Computed values

crystal & space group & theory & remark & result \\
\hline
Hf3InPbB2N & R3m & r2SCAN meta-GGA & with spin-orbit coupling & energy above competing phases 91 meV/atom \\
Ba31CaTi7SiN32 & P1 & r2SCANh & - & energy above competing phases 59 meV/atom \\
YPt6O8 & Pm-3 & r2SCAN meta-GGA & with spin-orbit coupling & energy above competing phases 52 meV/atom \\
Ba21OSe6S8F12 & P-31m & r2SCAN meta-GGA & - & energy above competing phases 30 meV/atom \\
Sc4Bi2O & I4/mmm & r2SCAN+rVV10 & with spin-orbit coupling & energy above competing phases 103 meV/atom \\
Nd3TaN4 & C2/c & r2SCAN meta-GGA & - & energy above competing phases 48 meV/atom; states at Fermi level 0.22 per eV per atom \\
Na8Mg9Al6SiP16 & P1 & HSEsol & - & energy above competing phases -20 meV/atom \\
Li2ScHfN3 & P2_1/m & r2SCAN meta-GGA & - & energy above competing phases 4 meV/atom \\
CdAl3PbAs5 & P1 & r2SCAN meta-GGA & - & energy above competing phases 48 meV/atom \\
MoCrAl3Si & C2 & r2SCAN meta-GGA & - & energy above competing phases 106 meV/atom; states at Fermi level 0.42 per eV per atom \\
SnV2Br6 & C2/m & r2SCAN+rVV10 & - & energy above competing phases 78 meV/atom \\
Ag3CrF6 & R-3 & r2SCAN meta-GGA & - & energy above competing phases 7 meV/atom \\
Ba12HgPt5O18 & P-1 & HSE06 hybrid DFT & with spin-orbit coupling & energy above competing phases 22 meV/atom \\
NiCo3Te8 & P2/m & r2SCAN meta-GGA & - & energy above competing phases 41 meV/atom; states at Fermi level 0.48 per eV per atom \\
Tl2Ag2HfTe4 & P4_2/mcm & r2SCAN+rVV10 & with spin-orbit coupling & energy above competing phases 51 meV/atom \\
Mg2FeTi3N6 & C2/m & r2SCAN meta-GGA & - & energy above competing phases 21 meV/atom; states at Fermi level 0.13 per eV per atom \\
AgSc15O16(SeO3)8 & P1 & r2SCAN meta-GGA & - & energy above competing phases 18 meV/atom \\
Ho2Ge2O7 & Fd-3m & r2SCAN meta-GGA & - & energy above competing phases -51 meV/atom \\
MgZrN2 & R-3m & r2SCAN meta-GGA & - & energy above competing phases 11 meV/atom \\
Mg11Mo12O48 & C2/m & r2SCAN+U & - & energy above competing phases 60 meV/atom \\
CdBeS2 & I-42d & r2SCAN+rVV10 & - & energy above competing phases 29 meV/atom \\
NbAg3Po4 & P-43m & r2SCAN+rVV10 & with spin-orbit coupling & energy above competing phases 113 meV/atom \\
BaTh3RuS3 & P4/mmm & r2SCAN+rVV10 & - & energy above competing phases 136 meV/atom \\
MgCO3 & Cmcm & r2SCAN+rVV10 & - & energy above competing phases 43 meV/atom \\
KCuSe & Pnma & r2SCAN+rVV10 & - & energy above competing phases 36 meV/atom \\
Ba4AgMo5O20 & P-1 & r2SCAN+U & - & energy above competing phases 32 meV/atom \\
SrSi4O9 & C2/m & r2SCAN meta-GGA & - & energy above competing phases 35 meV/atom \\
Er20Ru5RhPt54 & I4 & r2SCAN meta-GGA & - & energy above competing phases 49 meV/atom; states at Fermi level 0.66 per eV per atom \\
Cs3In4B4N4 & P-6m2 & r2SCAN+rVV10 & - & energy above competing phases 76 meV/atom; states at Fermi level 0.48 per eV per atom \\
Li4Mg24Zn8Hf3O40 & P1 & r2SCAN meta-GGA & - & energy above competing phases 95 meV/atom \\
EuHgSn2P2 & P-3m1 & r2SCAN+rVV10 & with spin-orbit coupling & energy above competing phases 41 meV/atom \\
Cu4Sn3Sb & P3m1 & r2SCAN+rVV10 & - & energy above competing phases 44 meV/atom; states at Fermi level 0.35 per eV per atom \\